Computed values

Crystal, Symmetry, System, Theory, Remark, Result
rock-salt NbC, Fm-3m, "Sn substituting for Nb, 1 in 16", PBEsol, -, substitution energy 5.58 eV
hexagonal VB₂, -, "Va_B⁰ defect, supercell of 24 atoms", PBE, -, electronic DOS in a window of about ±0.4 eV centered on the Fermi energy 0.378 states/eV per atom
terbium lanthanum telluride (TbLaTe₆), Amm2, "two-dimensional structure, 1L", PBE+D3(BJ), not the ground state, maximum spin magnetic moment on a single atom 5.849 μB
Sr₄MgZnB₄O₁₂, C2/m, -, PBE, -, formation energy -2.68 eV/atom
tantalum aluminum carbide (Ta₃AlC₂), P6₃/mmc, "N_C defect, N doping level: 8.33%", PBEsol, -, electronic DOS in a window of about ±0.4 eV centered on the Fermi energy 0.216 states/eV per atom
scandium indium nitride (ScInN₂), R3̄m, "(112̄0) surface, 6.6 Å thick film", PET-OMat-S (machine-learned potential), -, surface energy γ 1.80 J/m2
Cd₁₀Hg₂SeSTe₁₀, P1, -, Stillinger-Weber (force field), -, volume per atom 32.5 Å³ per atom
Pd₂SiGe, Pmc2₁, -, PBEsol, -, electronic DOS in a window of about ±0.4 eV centered on the Fermi energy 0.261 states/eV per atom; formation energy referenced to the Pnma phases of PdGe and PdSi 12.12 meV/atom
yttrium iron silicide (YFe₂Si₂), I4/mmm, "(100) surface, 3.9 Å thick film", PBE, doubtful, electronic DOS in a window of about ±0.2 eV centered on the Fermi energy 1.387 states/eV per atom
Ge₃Si₃N₈, Cc, "Va_Si⁰ defect (site 1 of 3), vs. pure elements, 28 atoms/cell", PBE+D3(BJ), doubtful: it includes the strain energy of another functional's geometry, E_f 11.45 eV
Bi₃Sb₃Se₄Te₅, P1, "Te_Se⁰ defect (next to 1 Bi and 2 Sb), vs. pure elements, 30 atoms/cell", r2SCAN+D3(BJ), -, E_f 0.17 eV
Na2Te, Fm-3m, "(111) surface, 16.4 Å film", LDA, -, mean nearest-neighbor separation 3.061 Å; slab thickness between the outermost nuclei 14.15 Å; minimum distance between any two atoms 3.028 Å